Calculated properties

Calculations on interstitial oxygen near the interface between amorphous HfO2 and the underlying amorphous In2O3 (distance to interface 1 = 6.8 Å, in a-In2O3, local coordination 1 In + 2 O at q = +2, 4 In at q = -2) with HSE06 (remark: one site in one model; the defect moves or rebonds away from this site; this method missed its lab check) yield an isotropic 17O hyperfine parameter at the most spin-polarized atom in charge state +1 of -71.4 MHz.

With r2SCAN on r2SCAN+rVV10 geometries, we obtain for a surface O atom (bonded to 2 Hf, and to Hf of the adsorbate; 0.1 Å below the adsorbate-free surface's top heavy atom; O-Hf 2.15 to 2.21 Å, O-adsorbate Hf 2.00 Å) beside the adsorbed product of the step O-H* + (O)2Hf(NEtMe)2* → (O)3Hf(NEtMe)* + HNEtMe (earlier: Hf(NEtMe)4 binds at O-H and loses NEtMe as HNEtMe, then the grafted group loses NEtMe as HNEtMe to another O-H) on monoclinic HfO2(001) hydroxylated to 7.6 bridged OH groups/nm² (adsorption density 0.95 nm⁻²) (remark: the product may have lower forms) an initial-state Bader charge of O (no core hole) of -1.31 e and an atoms-in-molecules (AIM) charge on O with the core vacancy present and its charge counted of -0.79 e.

Calculations on (CH3)3CNH2(ads) → (CH3)3CNH(ads) + H(ads) on Mo(110) at a F precoverage of 10.7 nm⁻² (lateral cell area: 1.12 nm²) with harmonic transition-state theory on RPBE//rev-vdW-DF2 (remark: the layer has a lower arrangement that the search missed; the layer rearranges into a higher form than its reference, and a lower one may exist; any barrier to entering the layer is left out; may be too fast, as any rise to the separated fragments isn't counted) yield a log10(sr) at 300 °C, with sr the reactive sticking coefficient without blocking by the layer of -11.1.

With PBEsol on r2SCAN geometries, we obtain for nitrogen-site indium in WN (tungsten mononitride) [Pm-3m, No. 221] (chemical-potential range limited by precipitation of the pure elements or by vacancies forming spontaneously, without other compounds as competing phases) (remark: not checked against measurements) an In impurity formation energy in the W-rich limit, referenced to bulk In of 4.50 eV and an In impurity formation energy in the N-rich limit, referenced to bulk In of 5.60 eV.

With r2SCAN ΔSCF on r2SCAN+rVV10 geometries, we obtain for a C atom (in C6H18N3Zr; bonded to 3 H and N; one of 6 alike) of the adsorbed product of the step O-H* + Zr(NMe2)4 → O-Zr(NMe2)3* + HNMe2 on hydroxylated β-Ga2O3(010), with 5.8 terminal OH and 5.8 bridging OH per nm² (coverage 0.73 per nm²) (remark: its lab check passed, but had no case like this; the product may have lower forms) a C 1s BE (vs. E_vac of the adsorbate-free surface, one-point calibration to experiment) of 290.15 eV.

With HSE06 on r2SCAN geometries, we obtain for an In atom (bonded to 6 O; to 5 O without the defect; 2.52 Å from the defect) at interstitial H (charge -1; as a hydroxyl; nearest metals In at 2.5 Å, In at 2.5 Å, Ga at 2.5 Å, Ga at 2.6 Å and In at 2.6 Å) in a-InGaO (In:Ga = 1:2) (remark: such values missed their lab check, which had only other elements; a learned potential made the glass; metals trap two of the electrons, and in HSE06 such forms are almost never as stable as charge +1; the sign means little, as η is near 1) a C_Q(¹¹⁵In) of 182 MHz.

Calculations on solid Zn4(C4H10NO)4(Me)4 (C4H10NO has SMILES CCN([O-])CC) (molecular crystal, space group P21/c, 4 formula units per primitive cell) with rev-vdW-DF2 yield a minimum intermolecular Zn–C distance of 3.84 angstrom.

Calculations on gallium-site tantalum in zinc blende gallium arsenide [F-43m, No. 216] (charge 0, spin 1, about Td symmetry, nucleus: Ta with 4 As at 2.52 Å, part of the defect and with the most spin) with r2SCAN on HSE06 geometries (remark: transition-metal guests' couplings missed their lab check; the orbital term is left out, and may be large; the isotropic part lacks core polarization; in a test radical the isotropic part was over 25% off the all-electron value) yield a ¹⁸¹Ta anisotropic hyperfine parameter b (A∥ = a + 2b) of 0.00 MHz.

Calculations on the ligand transfer F* + SiCl(CH3)3 → Cl* + SiF(CH3)3, which hands Cl to a top Al atom (originally bonded to 6 F) on six-coordinate site of α-AlF3(01-12) (A = 1.92 nm² per surface cell) with r2SCAN+rVV10 (remark: the product has a lower form) yield a d(Cl–Al) of the new bond in the product of 2.39 angstrom.

Calculations on the etch step *AlF + HCl(g) → *AlF-Cl + H (on 1 N), where Cl is shared with Al (HCl splitting its H-Cl bond) on AlN(0001) partially F-terminated (0.75 F per top Al) (at a site with one Al that starts bonded to F at 1.67, N at 1.91, N at 1.93 and N at 1.93 Å, 1.00 nm² cell) with HSE06-D3(BJ)//r2SCAN+rVV10 (remark: not checked against measurements; the polar slab has an unscreened field) yield an E_ads = E(surface + reactant) − E(surface) − E(reactant) of -1.20 eV.

Calculations on C on Ge's site next to S on Ge's site in diamond-cubic Ge [Fd-3m] (at the measured lattice, charge +1, spin 1/2, about C3v symmetry, nucleus: Ge with 4 Ge at 2.44 to 2.45 Å, 6.37 Å from the atom with the most spin, mean of 3 alike) with HSE06 yield a site spin magnetisation (Voronoi-cell integration) of 0.005 electrons and a p-orbital spin population in the atom's PAW sphere of 0.003 electrons.

Calculations on a •N≡Ga3 dangling bond with an added F, near the interface of Si3N4 on polar-face GaN (interface 2 (Si3N4 on N-polar GaN(000-1)), 1.1 Å into the GaN) with HSE06 (remark: one site in one model; the site was built around H, so may be tight; a lower structure may be missing; not checked against measurements) yield a reaction energy ΔE of passivation by atom exchange with F2 molecules, for a Fermi level in the middle of the GaN band gap (ΔE < 0 if exothermic) of -1.49 eV and an energy of passivation by HF with release of 1/2 H2 (exothermic if negative), Fermi level at mid-gap of GaN of 1.42 eV.

With r2SCAN, we obtain for an In atom (bonded to 6 O; 3.13 Å from the defect) at interstitial H (charge -1; as a hydroxyl; nearest metals Zn at 2.2 Å, In at 2.4 Å, In at 2.5 Å, In at 2.7 Å and In at 3.1 Å) in amorphous In-Zn oxide (In:Zn = 5:1) (remark: such values missed their lab check, which had only other elements; a learned potential made the glass; the structure isn't a minimum in HSE06; it may ionize in a larger cell; metals trap two of the electrons, and in HSE06 such forms are almost never as stable as charge +1; includes a lasting rearrangement of the glass) a C_Q(¹¹⁵In) of -236 MHz and an asymmetry ηQ of the quadrupole coupling tensor of 0.13.

With r2SCAN molecular dynamics, we obtain for one impact of a neutral 25 eV Kr atom on uncovered TiN(100) substrate (normal incidence, impact line 1.08 Å from a top N atom and 1.12 Å from a Ti atom 0.2 Å below the top, slab at 0 K) (remark: one trajectory, not a mean) a kinetic energy of the remaining atoms at the end of the simulation (289 fs) of 5.14 eV, a net potential energy gained by the end of the 289 fs simulation of 6.18 eV and a dissipated energy E_diss from damping that mimics the surrounding solid (end of run, 289 fs) of 5.59 eV.

Calculations on the band of the Ru-O stretch of O bonded to C and Ru (one mode per cell) at the reacting site after the step CoCp(CO)2 → Co(C5H5)(CO)* + CO* on bare Ru(0001) (1.0 nm² cell) with rev-vdW-DF2 (remark: such values missed their lab check in r2SCAN+rVV10; the product may have lower forms) yield a harmonic frequency ω of 308 cm⁻¹.

Calculations on Ge on Si's site next to interstitial Li in α-quartz SiO2 [P3221] (in its lowest form at each charge) with HSE06 (remark: not checked against measurements) yield a relaxation volume of the defect with charge -1, electron chemical potential at the VBM of 34.7 Å3, a relaxation volume (charge state -1, electron reservoir at the CBM) of 17.9 Å3, a dE_f/dε_∥ ((001) biaxial strain, tension positive, charge state -1, EF = E_VBM) of -153 meV/%, a strain derivative of the defect formation energy for uniaxial stress along [100] (tensile strain positive), charge state -1, EF at the VBM, minimum over defect orientations of -105 meV/% and a maximum strain derivative of the defect formation energy over orientations, uniaxial tension along [100], charge state -1, Fermi level at the VBM of -23 meV/%.

With ωB97X-D3(BJ), we obtain for gaseous Sc(NEtMe)2(OH)⁻ (doublet, anion of: bis(ethylmethylamido)(hydroxo)scandium) a zero point energy (ZPE) of 6.263 eV.

Calculations on an O atom (neighbours Zn at 2.00 Å (which has 4 O), Zn at 2.06 Å (4 O), In at 2.24 Å (6 O), In at 2.29 Å (6 O)) in a-InZnO (In:Zn = 1:1) (pristine, quenched model 6, 1 eV broadening, energies calibrated against the measured ZnO peak) with r2SCAN with a full core hole (remark: not checked against measurements; a learned potential made the glass) yield a σ_peak (O K-edge absorption, 1st of 3 peaks) of 1.37 Mb, a cross section at the 2nd of 3 maxima in the O K-edge NEXAFS of 0.70 Mb and a σ_peak (O K-edge XAS, peak 3 of 3) of 0.45 Mb.

With r2SCAN on r2SCAN+rVV10 geometries, we obtain for a surface W atom (bonded to 10 W, and to Cl of the adsorbate; level with the adsorbate-free surface's top heavy atom; one of 9 alike) beside reacted WOCl4 (split into ClOW (on W) and 3 × Cl (on W)) on bare W(110) (coverage 0.88 per nm²) (remark: other products may be lower) an initial-state Bader charge of W (no core hole) of 0.10 e, an atoms-in-molecules (AIM) charge on W with the core vacancy present and its charge counted of -0.46 e and a peak-to-peak variation of the initial-state tungsten 4f7/2 shift among like atoms of 0.10 eV.

Calculations on an In atom (with a share of the trapped electrons; neighbours O at 2.11, 2.15, 2.15 and 2.17 Å; nearest metal Ga at 3.03 Å; 2.01 Å from the defect) at an O vacancy (charge 0; the missing O was bonded to 2 In and 1 Ga; nearest metals Ga at 1.4 Å, In at 2.0 Å, In at 2.0 Å, Ga at 3.1 Å and Zn at 3.1 Å) in amorphous InGaZnO4 of low density (4.75 g/cm³) with LAK on r2SCAN geometries (remark: such values missed their lab check, which had only other elements; a learned potential made the glass) yield a C_Q(¹¹⁵In) of 255 MHz and an asymmetry ηQ of the quadrupole coupling tensor of 0.29.

Calculations on the elementary step chd* → cyclo[CH2CHCHCHCHCH]* + H* on Rh(111) with coadsorbed PF3 at 3.0 per nm² (1.01 nm² cell, chd: 1,3-cyclohexadiene) with r2SCAN+rVV10//rev-vdW-DF2 (remark: the same calculation in rev-vdW-DF2 missed its lab check on clean surfaces' barriers; any barrier to entering the layer is left out; the saddle is mainly another motion than the bond's breaking; the slab's lower magnetic state isn't used) yield a transition-state energy relative to the gas-phase reactant of -2.37 eV.

Calculations on initially bare WO3(001) (monoclinic phase) + 0.9 HBr/nm² adsorbed (A = 1.08 nm² per surface cell) with rev-vdW-DF2//r2SCAN+rVV10 yield a vacuum level shift relative to the unmodified surface, referenced to the electrostatic potential deep in the slab of 0.15 eV.

With LAK on r2SCAN geometries, we obtain for an In atom (bonded to 6 O; 2.68 Å from the defect) at interstitial H (charge +1; as a hydroxyl; nearest metals Ga at 2.3 Å, In at 2.7 Å, In at 2.7 Å, In at 2.9 Å and In at 2.9 Å) in amorphous oxide with a metal composition of In:Ga:Zn = 3:1:2 (remark: such values missed their lab check, which had only other elements; a learned potential made the glass; includes a lasting rearrangement of the glass) a C_Q(¹¹⁵In) of 200 MHz.

Calculations on titanium-site nickel in rutile titanium dioxide (charge -1, spin 1/2, about C2h symmetry, nucleus: Ti with 6 O at 1.86 to 2.01 Å, 3.53 Å from the atom with the most spin, mean of 4 alike) with DD-PBE0 on HSE06 geometries (remark: hardly checked against measurements for such a metal) yield an A_iso(⁴⁷Ti) of 0.55 MHz and a ⁴⁷Ti anisotropic hyperfine coupling b (A∥ = a + 2b) of 0.36 MHz.

With PBEsol ΔSCF on r2SCAN+rVV10 geometries, we obtain for a C atom (in C2H6Al; bonded to 3 H and Al; C-Al 2.02 Å) of the adsorbed product of the step AlHMe2 → AlMe2* + H* on Co(0001) (clean surface) (adsorption density 1.19 nm⁻²) (remark: its lab check passed, but had no case like this; the product may have lower forms) a C 1s core-level binding energy relative to EF (calibrated against one experimental peak) of 283.13 eV.

With PBE0-D3(BJ)/SMD//B3LYP-D4, we obtain for aqueous-phase Si–Br cleavage through HF attack on a Si(SiH3)3–Br cluster representing silicon after halogen etching (plus 3 explicit H2O, etchant conc. 1 M, proceeding associatively) (remark: this method missed its lab check; no saddle was found, so a constrained structure stands in for it) a ΔG‡(TS2) with respect to the separated reactants for Si–Br bond scission at 25 °C of 7.2 kJ mol⁻¹.

Calculations on zinc-site molybdenum in wurtzite zinc oxide (N↑ − N↓ equivalent to 0 μB at q = +4 and 1 μB at q = +3) with HSE06 (remark: an unsure charge correction) yield a mass-weighted atomic displacement between the relaxed +4 and +3 charge states of 3.44 amu^½ Å and a maximum displacement of any atom between the q = +4 and q = +3 geometries of 0.16 angstrom.

Calculations on I-covered Au(100) at a coverage of 8.9 I atoms/nm², starting from the clean surface (A = 1.34 nm² per surface cell) with r2SCAN+rVV10 (remark: a rebuilt layer, which a real surface needn't reach; from a provisional projection) yield an ICOHP(I-Au), mean for added I bonded to 2 Au of -1.54 eV and a ⟨ICOBI⟩(I–Au), added I, CN_Au = 2 of 0.29.

With r2SCAN+rVV10 with HSE06 band edges, we obtain for a boron interstitial in BiSbTe3 [P2/m, No. 10] (ordered alloy) (remark: an unsure finite-size correction; a lower state may be missing; this method missed its lab check on levels) a zero-phonon transition energy for electron capture by the q = +3 defect of 0.32 eV, a reorganization energy for electron capture by the q = +3 defect of 0.24 eV, an average phonon energy ⟨ħω⟩ for electron trapping at a defect of charge +3 of 12 meV, a lower limit on the Huang–Rhys factor for electron capture by a center of charge +3 of 20.4 and a classical NMP barrier (e⁻ capture, initial charge state +3) of 0.01 eV.

Calculations on gaseous IrO(OH)2 (name: dihydroxooxoiridium) with G0W0@ωB97X-D3(BJ)//ωB97X-D3(BJ) (remark: not checked against measurements) yield a vertical ionization energy from occupied level 1 (counted from the HOMO, degenerate levels as one) of 9.4 eV, a vertical ionization energy from occupied level 2 (counted from the HOMO, degenerate levels as one) of 9.7 eV, a vertical ionization energy from occupied level 3 (counted from the HOMO, degenerate levels as one) of 9.9 eV, a vertical ionization energy from occupied level 4 (counted from the HOMO, degenerate levels as one) of 10.0 eV, a vertical ionization energy from occupied level 5 (counted from the HOMO, degenerate levels as one) of 10.3 eV and a vertical ionization energy from occupied level 6 (counted from the HOMO, degenerate levels as one) of 12.3 eV.

With r2SCAN, we obtain for a knocked-on molybdenum atom in MoS2 (molybdenum disulphide) (2H phase, CN = 6 (S), 150-atom supercell, T = 0 K, r2SCAN+rVV10 lattice parameters, v₀ ∥ [-1 0.73 0.27 -0.02], 55° from a bond axis, miss distance 0.8 Å to the Mo atom 3.1 Å ahead, single MD trajectory, 42.8 eV PKA) (remark: not checked against measurements) a maximum potential energy along the trajectory relative to the perfect crystal of 32.65 eV.

Calculations on gaseous Hf(allyl)(NMe2)3 (name: (allyl)tris(dimethylamido)hafnium) with ωB97M-V//ωB97X-D3(BJ) yield a C 2p contribution to the orbital occupied by the extra electron at the optimized anion geometry of 52 %, a Hf 5d contribution to the orbital occupied by the extra electron at the optimized anion geometry of 27 %, a H 1s contribution to the orbital occupied by the extra electron at the optimized anion geometry of 7 %, a share of the attached electron's orbital in the relaxed anion not accounted for by the isolated atoms' occupied shells of 6 % and a root-mean-square (RMS) radius of the orbital occupied by the extra electron in the geometry-optimized anion of 2.0 angstrom.